monoclinic K2HSI (space group P21/m, monoclinic) | DD-RSH-CAM | calculated band gap 6.4 eV
tetragonal CaHgC4N4S4 (space group I-4, tetragonal) | r2SCAN | calculated band gap 2.7 eV
Al2PSb (space group Pmc21), +0.5% biaxial strain in the (001) plane | GLLB-SC | calculated band gap 1.7 eV
Ta3W2 (space group R-3m) | OFR2 | calculated band gap 0.0 eV
tetragonal BeO (beryllium oxide) (space group I4/m, tetragonal) | B3LYP | calculated band gap 8.7 eV; vs experiment: BeO (P63mc): band gap = 10.6 eV
monoclinic Cd2Zr3O8 (cadmium zirconium oxide) (space group C2/m, monoclinic) | HSE06 | calculated band gap 4.8 eV
4H-Ag, uniaxial [11-20] strain of +1.2% | PBEsol | calculated band gap 0.0 eV; vs experiment: unstrained Ag (phase not stated): band gap = 0 eV (a metal, no gap)
cubic Ti2AgGa intermetallic (space group Fm-3m, cubic), in the unit cell of Sc2AgGa | PBEsol+DMFT | calculated band gap 0.0 eV
rhombohedral CdIn4P4Se (space group R3m, rhombohedral) | PBEsol | calculated band gap 0.4 eV
rhombohedral Cs3K2AuSb2 (cesium potassium gold antimonide) (space group R-3m, rhombohedral), +1.2% (0001) biaxial strain | HSE06 | calculated band gap 1.6 eV
trigonal Ga2AsSb (space group P3m1, trigonal), at 4 GPa | PBEsol | calculated band gap 0.0 eV; vs experiment: GaAs0.5Sb0.5 (alloy, F-43m) at ambient pressure: band gap = 0.81 eV
beta-HgI2, at 2 GPa | PBEsol+D3(BJ) (remark: doubtful) | calculated band gap 1.0 eV; vs experiment: HgI2 (β, Cmc21) at ambient pressure: band gap = 2.39 eV